Computed values

We ran rev-vdW-DF2//r²SCAN+rVV10 on the etch reaction ZnCl2(s) + CH3CN(g) → ZnCl2(CH3CN)(g) of bulk ZnCl2 (space group Pna21) (remark: only r2SCAN+rVV10 has a lab check's verdict) and found that its ΔE_rxn per atom removed (overall reaction) is 0.77 eV.
We ran RPBE//r²SCAN+rVV10 on the reaction Sc* + 3 F* + 2 Si(CH3)3(OCH3)(g) → Sc vacancy + ScF(OCH3)2(g) + 2 SiF(CH3)3(g) at a top Sc atom (originally bonded to 5 F) on ScF3(100) at its fivefold site (1.62 nm² cell) (remark: r2SCAN+rVV10 missed its lab check on which materials etch; the vacancy's form may be peculiar to r2SCAN+rVV10) and found that its ΔE_rxn per atom removed (overall reaction) is 4.50 eV.
When the reaction Hf* + 4 F* + 2 SiI4(g) → Hf vacancy + HfF2I2(g) + 2 SiFI3(g) at a top Hf atom (originally bonded to 5 F and 1 O) on F-covered amorphous HfO2 (6.7 F atoms/nm²) (1.19 nm² supercell) is calculated with ωB97M-V//r²SCAN+rVV10 (remark: r2SCAN+rVV10 missed its lab check on which materials etch; one patch of a glass that a learned potential made; the surface is metastable, as it has a lower form), the ΔE_rxn per atom removed (overall reaction) is 4.00 eV.
When the reaction Ti* + 4 F* + Hacac(g) → Ti vacancy + TiF3(acac)(g) + HF(g) at a top Ti atom (originally bonded to 4 O and 2 F) on fluorinated anatase TiO2(101), with 10.3 F per nm² (1.16 nm² cell) is calculated with r²SCAN+rVV10 (remark: this method missed its lab check on which materials etch), the ΔE_rxn per atom removed (overall reaction) is 3.56 eV.
When the etch reaction InF3(s) + CO(g) → InF3(CO)(g) of InF3 (bulk) (space group R-3c) is calculated with rev-vdW-DF2//r²SCAN+rVV10 (remark: only r2SCAN+rVV10 has a lab check's verdict), the ΔE_rxn per atom removed (overall reaction) is 2.48 eV.
When the etch reaction HfF4(s) + 2 PMe3(g) → HfF4(PMe3)2(g) of HfF4 (bulk) (space group C2/c) is calculated with rev-vdW-DF2//r²SCAN+rVV10 (remark: only r2SCAN+rVV10 has a lab check's verdict), the ΔE_rxn per atom removed (overall reaction) is 0.47 eV.
When the etch reaction ZnF2(s) + C2H6(g) → ZnF(C2H5)(g) + HF(g) of bulk ZnF2 (space group P42/mnm) is calculated with ωB97M-V//r²SCAN+rVV10 (remark: only r2SCAN+rVV10 has a lab check's verdict), the ΔE_rxn per atom removed (overall reaction) is 3.43 eV.
We ran rev-vdW-DF2//r²SCAN+rVV10 on the reaction Ga* + 3 Hacnac(g) → Ga vacancy holding 3 H + Ga(acnac)3(g) (acnac = 4-iminopent-2-en-2-olate) at a top Ga atom (originally bonded to 3 O) on adsorbate-free β-Ga2O3(010) (1.37 nm² supercell) (remark: r2SCAN+rVV10 missed its lab check on which materials etch; the surface is metastable, as it has a lower form) and found that its ΔE_rxn per atom removed (overall reaction) is -3.12 eV.
When the reaction Zn* + 2 F* + NH3(g) → Zn vacancy + ZnF(NH2)(g) + HF(g) at a top Zn atom (originally bonded to 4 F and 1 O) on (10-10) surface of fluorinated wurtzite-type ZnO, 11.9 F atoms/nm² (1.34 nm² supercell) is calculated with RPBE//r²SCAN+rVV10 (remark: r2SCAN+rVV10 missed its lab check on which materials etch; the surface is metastable, as it has a lower form), the ΔE_rxn per atom removed (overall reaction) is 1.86 eV.
When the reaction Zr* + 4 F* + 3 Hacac(g) → Zr vacancy + ZrF(acac)3(g) + 3 HF(g) at a top Zr atom (originally bonded to 6 F) on ZrF4 (β polymorph), (-111) surface (1.80 nm² supercell) is calculated with RPBE//r²SCAN+rVV10 (remark: r2SCAN+rVV10 missed its lab check on which materials etch), the ΔE_rxn per atom removed (overall reaction) is 1.59 eV.
When the reaction Zr* + 4 F* + 2 Ga(NMe2)3(g) → Zr vacancy + ZrF2(NMe2)2(g) + 2 GaF(NMe2)2(g) at a top Zr atom (originally bonded to already come out onto the surface, 6.4 Å from its site, and has 6 F) on F-terminated m-ZrO2(-111) (18.0 F nm⁻²) (with surface reconstruction, 1.33 nm² surface cell) is calculated with HSE06-D3(BJ)//r²SCAN+rVV10 (remark: r2SCAN+rVV10 missed its lab check on which materials etch; the surface has many rebuilt forms, and lower ones may exist; the surface is metastable, as it has a lower form), the ΔE_rxn per atom removed (overall reaction) is 3.28 eV.
We ran RPBE//r²SCAN+rVV10 on the reaction Ni* + 2 Hhfac(g) → Ni(hfac)2(g) + H2(g) at the added Ni atom (originally bonded to 3 Ni) on Ni(111) with a single adatom (1.30 nm² supercell) (remark: not checked against measurements; a structure isn't fully relaxed; another spin state is close in energy) and found that its ΔE_rxn per atom removed (overall reaction) is -0.54 eV.
We ran HSE06-D3(BJ)//r²SCAN+rVV10 on the reaction Al* + 3 F* + 2 Hhfac(g) → AlF(hfac)2(g) + 2 HF(g) at the added Al atom (originally bonded to 5 F) on α-AlF3(01-12) with one added AlF3 unit (1.92 nm² cell) (remark: r2SCAN+rVV10 missed its lab check on which materials etch) and found that its ΔE_rxn per atom removed (overall reaction) is 2.15 eV.
We ran HSE06-D3(BJ)//r²SCAN+rVV10 on the reaction Al* + 3 F* + 2 SiH4(g) → Al vacancy + AlH2F(g) + 2 SiH3F(g) at a top Al atom (originally bonded to 4 F and 2 O) on amorphous AlOF (in a rebuilt form of the surface, 1.39 nm² cell) (remark: r2SCAN+rVV10 missed its lab check on which materials etch; one site of one small amorphous model) and found that its ΔE_rxn per atom removed (overall reaction) is 6.39 eV.
When the reaction Co* + 2 Cl* + pyridine(g) → Co vacancy + CoCl2(py)(g) (py = pyridine) at a top Co atom (originally bonded to 5 Cl) on CoCl2 (10-14) surface (1.49 nm² supercell) is calculated with HSE06-D3(BJ)//r²SCAN+rVV10 (remark: not checked against measurements), the ΔE_rxn per atom removed (overall reaction) is 1.64 eV.
We ran r²SCAN+rVV10 on the reaction Cu* + 2 Hacac(g) → Cu vacancy holding 2 H + Cu(acac)2(g) at a top Cu atom (originally bonded to 3 O) on clean CuO(111) (1.39 nm² supercell) (remark: this method missed its lab check on which materials etch; another spin state is close in energy; r2SCAN+rVV10 distorts this crystal's cell) and found that its ΔE_rxn per atom removed (overall reaction) is -0.68 eV.
We ran RPBE//r²SCAN+rVV10 on the etch reaction GaF3(s) + 2 NH3(g) → GaF3(NH3)2(g) of GaF3 (bulk) (space group R-3c) (remark: only r2SCAN+rVV10 has a lab check's verdict) and found that its ΔE_rxn per atom removed (overall reaction) is -0.79 eV.
When the etch reaction NiCl2(s) + 2 N2H4(g) → NiCl2(N2H4)2(g) of bulk NiCl2 (space group R-3m) is calculated with rev-vdW-DF2//r²SCAN+rVV10 (remark: only r2SCAN+rVV10 has a lab check's verdict; another spin state is close in energy), the ΔE_rxn per atom removed (overall reaction) is -0.96 eV.
When the reaction Hf* + 4 F* + 3 SiCl4(g) → Hf vacancy + HfFCl3(g) + 3 SiFCl3(g) at a top Hf atom (originally bonded to 6 F) on non-crystalline HfF4 (1.39 nm² supercell) is calculated with ωB97M-V//r²SCAN+rVV10 (remark: r2SCAN+rVV10 missed its lab check on which materials etch; one site of one small amorphous model), the ΔE_rxn per atom removed (overall reaction) is 2.05 eV.
We ran rev-vdW-DF2//r²SCAN+rVV10 on the reaction In* + 3 HCl(g) + 2 N2H4(g) → In vacancy holding 3 H + InCl3(N2H4)2(g) at a top In atom (originally bonded to 5 O) on clean In2O3(111) surface of the bixbyite phase (1.78 nm² supercell) (remark: not checked against measurements) and found that its ΔE_rxn per atom removed (overall reaction) is -3.48 eV.
When the reaction Y* + 3 F* + 2 Hhfac(g) → Y vacancy + YF(hfac)2(g) + 2 HF(g) at a top Y atom (originally bonded to 8 F) on YF3 (010) surface (1.66 nm² supercell) is calculated with ωB97M-V//r²SCAN+rVV10 (remark: r2SCAN+rVV10 missed its lab check on which materials etch), the ΔE_rxn per atom removed (overall reaction) is 5.19 eV.
When the reaction Al* + 3 HCl(g) + pyridine(g) → Al vacancy holding 3 H + AlCl3(py)(g) (py = pyridine) at a top Al atom (originally bonded to 3 O) on amorphous Al2O3 at zero adsorbate coverage (1.11 nm² supercell) is calculated with ωB97M-V//r²SCAN+rVV10 (remark: not checked against measurements; one patch of a glass that a learned potential made), the ΔE_rxn per atom removed (overall reaction) is -3.77 eV.
We ran HSE06-D3(BJ)//r²SCAN+rVV10 on the reaction Ag* + Cl* + NH3(g) → Ag vacancy + AgCl(NH3)(g) at a top Ag atom (originally bonded to 4 Cl) on AgCl(100) (1.81 nm² cell) (remark: not checked against measurements; the whole slab distorted, so it may not be the real surface) and found that its ΔE_rxn per atom removed (overall reaction) is 1.55 eV.
When the reaction La* + 3 F* + 2 HNMe2(g) → La vacancy + LaF(NMe2)2(g) + 2 HF(g) at a top La atom (originally bonded to 9 F) on LaF3 (0001) surface (1.33 nm² supercell) is calculated with r²SCAN+rVV10 (remark: this method missed its lab check on which materials etch), the ΔE_rxn per atom removed (overall reaction) is 9.34 eV.